DFT results

[DFT-PBEsol] ScZnAlO4 [R3m], +1% biaxial strain in the (0001) plane: strain-induced change in total energy = 1.991 meV atom⁻¹, direction-averaged in-plane stress σip (positive for tension) = 2.954 GPa
[DFT (r2SCAN)] PtOS [Cmmm, no. 65] (remark: doubtful: it includes the strain energy of another functional's geometry): formation enthalpy = -0.27 eV atom⁻¹
[LAK] WMoS3Se [R3m, no. 160], +1.5% biaxial strain in the (0001) plane: calculated smallest valence-to-conduction band gap at the same k-point = 0.945 eV
[DFT-PBEsol] Sr2FeVO6 [P4/mmm, no. 123], on the lattice of Ca2FeVO6: electronic DOS in a window of about ±0.2 eV centered on the Fermi energy = 0.254 states/eV per atom, spin polarisation near the Fermi level = -42.33 %, maximum spin magnetic moment on a single atom = 2.217 μB
[GW (G₀W₀@PBEsol)] Bi2Te2Se [R3m, no. 160], +1.6% uniaxial strain along [1-100]: calculated electronic band gap = 0.56 eV [experimental value: Bi2Te2Se (R-3m): band gap 0.3 eV (n-type)]
[DFT-PBEsol] Ti3CN [R-3, no. 148]: electronic DOS in a window of about ±0.2 eV centered on the Fermi energy = 0.723 states/eV per atom
[DFT-PBE] TiNiGeSi [Pmn21, no. 31]: electronic DOS in a window of about ±0.2 eV centered on the Fermi energy = 0.328 states/eV per atom
[DFT-PBE] GeSb2Te4 [I-4m2, no. 119], at 2 GPa: volume per atom = 30.7 Å³ per atom